Relaxed structures from a DFT study of these cases:
- Al on Zr's site in ZrSi2 (Cmcm)
- Al on Si's site in ZrSi2 (Cmcm)
- interstitial Al in ZrSi2 (Cmcm)
- dissolved Al in ZrSi2 (Cmcm)
- Al migration by the interstitial mechanism in ZrSi2 (Cmcm)
- Al migration by the vacancy mechanism in ZrSi2 (Cmcm)

They can include metastable forms and reference structures, such as a clean host or a free molecule. Learned potentials proposed many of the starting structures, and made any amorphous part.

The perfect supercell (80 Si and 40 Zr atoms), relaxed in r2SCAN:
120
Lattice="-9.2199 -7.4342 -7.3322 -9.2199 -7.4342 7.3322 -9.2199 7.4342 7.3322" pbc="T T T"
Si -11.067 -6.669 -4.582
Si -14.755 -8.203 -2.75
Si -11.067 -8.203 -2.749
Zr -12.911 -5.86 -2.75
Zr -9.223 -5.86 -2.749
Si -14.755 -3.726 -2.75
Si -11.067 -3.725 -2.749
Si -7.379 -3.725 -2.749
Si -14.755 -11.146 -0.917
Zr -16.599 -9.011 -0.917
Zr -12.911 -9.011 -0.917
Si -14.755 -6.669 -0.917
Si -11.067 -6.669 -0.916
Si -16.599 -3.712 -0.917
Si -12.911 -3.712 -0.917
Si -9.223 -3.712 -0.916
Si -5.535 -3.712 -0.916
Zr -14.755 -1.577 -0.916
Zr -11.067 -1.577 -0.916
Zr -7.379 -1.577 -0.916
Zr -3.691 -1.577 -0.916
Zr -18.443 -13.295 0.917
Si -16.599 -11.16 0.917
Si -18.443 -8.203 0.917
Si -14.755 -8.203 0.917
Si -11.068 -8.203 0.917
Zr -16.599 -5.861 0.917
Zr -12.911 -5.861 0.916
Zr -9.224 -5.861 0.917
Si -18.443 -3.726 0.917
Si -14.755 -3.726 0.917
Si -11.067 -3.726 0.917
Si -7.379 -3.726 0.917
Si -16.599 -0.768 0.917
Si -12.912 -0.769 0.917
Si -9.223 -0.768 0.917
Si -5.535 -0.769 0.917
Si -1.847 -0.768 0.917
Si -18.443 -11.146 2.75
Si -14.755 -11.146 2.75
Zr -20.287 -9.011 2.75
Zr -16.599 -9.011 2.75
Zr -12.911 -9.011 2.75
Si -18.443 -6.669 2.75
Si -14.755 -6.669 2.75
Si -11.068 -6.669 2.75
Si -20.287 -3.712 2.75
Si -16.599 -3.712 2.75
Si -12.911 -3.712 2.75
Si -9.224 -3.712 2.749
Si -5.535 -3.712 2.75
Zr -18.443 -1.577 2.75
Zr -14.755 -1.577 2.75
Zr -11.067 -1.577 2.75
Zr -7.379 -1.577 2.75
Zr -3.691 -1.577 2.75
Si -16.599 0.765 2.75
Si -12.911 0.765 2.75
Si -9.223 0.765 2.75
Si -5.535 0.765 2.75
Si -22.131 -8.203 4.583
Si -18.443 -8.203 4.583
Si -14.755 -8.203 4.583
Si -11.067 -8.202 4.583
Zr -23.975 -5.861 4.583
Zr -20.287 -5.86 4.583
Zr -16.599 -5.86 4.583
Zr -12.911 -5.86 4.583
Zr -9.223 -5.861 4.583
Si -22.131 -3.726 4.583
Si -18.443 -3.726 4.583
Si -14.755 -3.726 4.583
Si -11.067 -3.726 4.583
Si -7.379 -3.726 4.583
Si -16.599 -0.768 4.583
Si -12.911 -0.769 4.583
Si -9.223 -0.768 4.583
Zr -14.755 1.574 4.583
Zr -11.067 1.573 4.583
Zr -7.379 1.574 4.582
Si -12.911 3.709 4.583
Si -9.223 3.708 4.583
Si -25.819 -6.67 6.416
Si -22.131 -6.67 6.416
Si -18.443 -6.669 6.416
Si -14.755 -6.669 6.416
Si -11.067 -6.669 6.416
Si -20.287 -3.712 6.416
Si -16.599 -3.712 6.416
Si -12.911 -3.712 6.416
Si -9.223 -3.712 6.416
Zr -18.443 -1.577 6.416
Zr -14.755 -1.577 6.416
Zr -11.067 -1.577 6.416
Si -16.599 0.765 6.416
Si -12.911 0.765 6.416
Si -9.223 0.765 6.416
Si -11.067 3.722 6.416
Zr -9.223 5.857 6.416
Zr -23.975 -5.861 8.249
Zr -20.288 -5.861 8.249
Zr -16.599 -5.861 8.249
Zr -12.911 -5.86 8.249
Si -22.131 -3.726 8.249
Si -18.443 -3.726 8.249
Si -14.755 -3.726 8.249
Si -11.067 -3.726 8.249
Si -16.599 -0.768 8.249
Si -12.911 -0.769 8.249
Zr -14.755 1.574 8.249
Zr -11.067 1.574 8.249
Si -12.911 3.709 8.249
Si -20.288 -3.712 10.082
Si -16.599 -3.712 10.082
Si -12.911 -3.712 10.082
Zr -18.444 -1.577 10.082
Zr -14.755 -1.577 10.082
Si -16.599 0.765 10.082
Si -12.911 0.765 10.082
Si -16.599 -0.769 11.915
